{"formula": "hexagonal FeScO3", "xc": "r2SCAN+U", "density [g/cc]": 4.44}
{"formula": "Au2HfS3", "sg": "C2/m", "xc": "r2SCAN+rVV10", "density [g/cc]": 8.00, "energy relative to competing phases [meV atom⁻¹]": 30, "cohesive energy E_c [eV atom⁻¹]": 4.83}
{"formula": "monoclinic CuIn2WO4", "sg": "P2/m, #10", "xc": "DFT-r2SCAN", "density [g/cc]": 7.67, "energy relative to competing phases [meV atom⁻¹]": 173, "cohesive energy E_c [eV atom⁻¹]": 4.91, "DOS at E_F [per eV per atom]": 0.06}
{"formula": "tetragonal RbAgFeF6", "sg": "P-421m, #113", "xc": "r2SCAN+U", "density [g/cc]": 4.11, "energy relative to competing phases [meV atom⁻¹]": 35}
{"formula": "monoclinic TbZrVO6", "sg": "C2, #5", "xc": "DFT-r2SCAN", "density [g/cc]": 6.22, "energy relative to competing phases [meV atom⁻¹]": 56}
{"formula": "tetragonal TiSn2As4", "sg": "I-4, #82", "xc": "r2SCAN+rVV10", "density [g/cc]": 5.26, "energy relative to competing phases [meV atom⁻¹]": 273, "cohesive energy E_c [eV atom⁻¹]": 3.54}
{"formula": "monoclinic BaPt2O5", "sg": "C2/c, #15", "xc": "DFT-r2SCAN", "density [g/cc]": 8.18, "energy relative to competing phases [meV atom⁻¹]": 20, "cohesive energy E_c [eV atom⁻¹]": 4.75}
{"formula": "orthorhombic Sn2NbTe6", "sg": "Pcc2, #27", "xc": "r2SCAN+rVV10", "density [g/cc]": 6.51, "energy relative to competing phases [meV atom⁻¹]": 32, "cohesive energy E_c [eV atom⁻¹]": 3.50, "DOS at E_F [per eV per atom]": 0.23}
{"formula": "monoclinic LaSbTe3", "sg": "P21/m, #11", "xc": "r2SCAN+rVV10", "density [g/cc]": 6.64, "energy relative to competing phases [meV atom⁻¹]": 29, "cohesive energy E_c [eV atom⁻¹]": 3.91, "DOS at E_F [per eV per atom]": 0.18}
{"formula": "rhombohedral LiMoO2", "sg": "R-3m, #166", "xc": "r2SCAN+U", "density [g/cc]": 5.53, "energy relative to competing phases [meV atom⁻¹]": -32}
{"formula": "monoclinic MgHfVN3", "sg": "C2/m, #12", "xc": "DFT-r2SCAN", "density [g/cc]": 7.94, "cohesive energy E_c [eV atom⁻¹]": 6.00, "DOS at E_F [per eV per atom]": 0.082}
{"formula": "rhombohedral Ta5C3", "sg": "R-3m, #166", "xc": "DFT-r2SCAN", "density [g/cc]": 14.88, "energy relative to competing phases [meV atom⁻¹]": 4, "cohesive energy E_c [eV atom⁻¹]": 8.53, "DOS at E_F [per eV per atom]": 0.36}